First-principles data

a shorted capacitor of polar (Pca21) Hf0.5Zr0.5O2 (001) between Mo(110) electrodes (8 cation planes thick, ordered alloy, bcc Mo strained to fit the film, abrupt single-domain model, polarization counted from cubic fluorite, with W in place of the metal of the electrode's first plane at its top interface, polarized away from the top interface) was studied in RPBE on r2SCAN+rVV10 geometries (remark: not checked against measurements), where its shift of the top interface's electron barrier from the unmodified interface's equals -0.06 eV.